First-principles data

Crystal; System; Method; Remark; Nuclear quadrupole coupling constant C_Q of ¹⁷O [MHz]
non-crystalline InGaZnO4; O atom (bonded to 1 In, 1 Ga and 1 Zn at 1.81 to 2.08 Å), quenched sample no. 6, free of defects; LAK on r2SCAN geometries; "such values missed their lab check; a learned potential made the glass"; -2.99